Simulation summary

NbW2B (space group Pmmn), (001) surface by r²SCAN -> surface energy per unit area 3.46 J m-2
La₂SnTe (space group #166), (10-17) slab by r²SCAN -> work function φ 3.76 eV